Calculated properties

DFT (PBE) gives WTiCAl (R3m) a density of states within about 0.2 eV of the Fermi level of 0.606 states/eV per atom and a mean Fermi velocity of 3.275 10⁵ m/s.
DFT (PBEsol) predicts that orthorhombic HfSi (hafnium monosilicide) (Cmmm) has a density of states within about 0.2 eV of the Fermi level of 0.426 states/eV per atom and a mean Fermi velocity of 5.202 10⁵ m/s.
r2SCAN+rVV10 gives Si2CGe (Pmm2) a density of states within about 0.2 eV of the Fermi level of 0.102 states/eV per atom.
DFT (PBE) gives hcp gold a density of states within about 0.2 eV of the Fermi level of 0.296 states/eV per atom and a mean Fermi velocity of 13.01 10⁵ m/s.
SCAN gives Sn (Pm-3m) (remark: doubtful) a density of states within about 0.2 eV of the Fermi level of 0.552 states/eV per atom.
DFT (PBE) predicts that monoclinic Au₃Pd (C2/m) has a density of states within about 0.2 eV of the Fermi level of 0.351 states/eV per atom.
PBE+D3(BJ) gives AgInOSe (Pmm2) (at 2 GPa) a density of states within about 0.2 eV of the Fermi level of 0.322 states/eV per atom.
r2SCAN meta-GGA predicts that hexagonal FeSbS₂Te₂ (P6̄m2) has a density of states within about 0.2 eV of the Fermi level of 0.571 states/eV per atom, a spin polarisation near the Fermi level of 6.36 % and a largest spin moment on one atom of 2.117 μB.
r2SCAN meta-GGA predicts that tetragonal Cu₂Mn₂AsBi (P4mm) has a density of states within about 0.2 eV of the Fermi level of 0.400 states/eV per atom, a spin polarisation near the Fermi level of -27.47 % and a largest spin moment on one atom of 4.091 μB.
DFT (PBE) gives RuCoNiSi6 (I4mm) (at 6 GPa) a density of states within about 0.2 eV of the Fermi level of 0.344 states/eV per atom.
DFT (PBE) predicts that MoSi2-type Pd₂Hf (+2.4% biaxial (001) strain at constant perpendicular cell length) has a density of states within about 0.2 eV of the Fermi level of 0.606 states/eV per atom, a mean Fermi velocity of 4.203 10⁵ m/s, an energy relative to the unstrained cell of 19.19 meV/atom and a mean in-plane stress, positive in tension of 7.628 GPa.
r2SCAN meta-GGA gives monoclinic SnSi₅C₂ (Cm) ((001)-plane biaxial strain: +1.5%) a density of states within about 0.2 eV of the Fermi level of 0.047 states/eV per atom, an energy relative to the unstrained cell of 5.484 meV/atom and a mean in-plane stress, positive in tension of 3.574 GPa.
DFT (PBEsol) gives hexagonal SnAlAu₂ (P6̄m2) a density of states within about 0.2 eV of the Fermi level of 0.283 states/eV per atom and a mean Fermi velocity of 10.79 10⁵ m/s.
rSCAN gives rock-salt tantalum carbide (Fm3̄m) a density of states within about 0.2 eV of the Fermi level of 0.302 states/eV per atom and a mean Fermi velocity of 10.02 10⁵ m/s.
WC gives trigonal NiMo₂ (P3̄m1) (in the unit cell of Ru₂Ni) a density of states within about 0.2 eV of the Fermi level of 0.953 states/eV per atom and a mean Fermi velocity of 3.960 10⁵ m/s.
DFT (PBE) gives tetragonal SnCd₄S₃Te₂ (I4mm) (at 1 gigapascals) a density of states within about 0.2 eV of the Fermi level of 0.168 states/eV per atom.
PW91 predicts that cubic barium metaplumbate (remark: doubtful) has a density of states within about 0.2 eV of the Fermi level of 0.153 states/eV per atom.
DFT (PBE) predicts that rhombohedral Sn₂V₃Nb₃ (R32) ((0001)-plane biaxial strain: +1.6%) has a density of states within about 0.2 eV of the Fermi level of 1.243 states/eV per atom.
DFT (PBE) predicts that rhombohedral SnSi₄CGe₄ (R3m) (at 4 gigapascals) has a density of states within about 0.2 eV of the Fermi level of 0.141 states/eV per atom.
DFT (PBEsol) predicts that orthorhombic TiB (titanium monoboride) (Pnma) (+1.6% biaxial (001) strain at constant perpendicular cell length) has a density of states within about 0.2 eV of the Fermi level of 0.511 states/eV per atom, an energy relative to the unstrained cell of 8.027 meV/atom and a mean in-plane stress, positive in tension of 8.745 GPa.
DFT-LDA predicts that hexagonal NiSi (nickel monosilicide) (P6₃/mmc) has a density of states within about 0.2 eV of the Fermi level of 0.505 states/eV per atom and a mean Fermi velocity of 6.811 10⁵ m/s.
LAK predicts that tetragonal Pd₂ThSi₂ (I4/mmm) (+2.4% biaxial (001) strain at constant perpendicular cell length) has a density of states within about 0.2 eV of the Fermi level of 0.423 states/eV per atom.
optB88-vdW gives tetragonal CuSnO₂ (P4mm) a density of states within about 0.2 eV of the Fermi level of 0.392 states/eV per atom and a mean Fermi velocity of 3.478 10⁵ m/s.
r2SCAN meta-GGA predicts that MgCu2-type Mo₂Hf has a density of states within about 0.2 eV of the Fermi level of 0.489 states/eV per atom.